Zn2Ni4La (space group I4/mmm, #139); MACE-MPA-0 (machine-learned potential); lowest optical phonon at the zone centre (negative if imaginary): 68.71 cm⁻¹
FeB-type hafnium monosilicide(001), 7.8 Å slab; DFT-PBEsol; surface energy: 2.58 J/m2
YScN2 (space group I41/amd), (110) surface, 13.3 Å film; r2SCAN+D3(BJ)-ATM; ionization potential: 3.17 eV
SnCdTlKTe4(010) (space group I222, #23), 16.8 Å slab; DFT-r2SCAN; surface energy: 0.18 J/m2
Pd2ScY(110) (space group P4/mmm, #123), 7.1 Å slab; DFT-PBEsol (remark: doubtful); density of states within about 0.2 eV of the Fermi level: 0.588 states/eV per atom
PtCaSi(001) (space group P2_13, #198), 12.6 Å slab; DFT-PBEsol; work function: 3.84 eV
4Hb-TaS2 (space group P63/mmc), V substituting for Ta (site 1 of 2), 1 in 12; rVV10 (remark: doubtful); net spin moment of the cell: 1.79 μB
Al3RhRu3Ti (space group P4mm, #99); SevenNet-0 (machine-learned potential) (remark: without LO-TO splitting); highest zone-center phonon: 355 cm-1
TiSe (space group P-6m2), (11-20) surface, 8.4 Å film; HISS; density of states within about 0.2 eV of the Fermi level: 0.207 states/eV per atom
InZnScY(110) (space group F-43m, #216), 10.0 Å slab; DFT (LDA); work function: 4.02 eV
Ni3Ca2O8 (space group C2/m, #12); BEEF-vdW; calculated band gap: 0.70 eV
SnRh2Y (space group P6_3/mmc, #194), Sb dopant on a Sn site, on 1 of 8 sublattice sites; r2SCAN+SOC (remark: doubtful: it includes the strain energy of another functional's geometry); substitution energy: -0.30 eV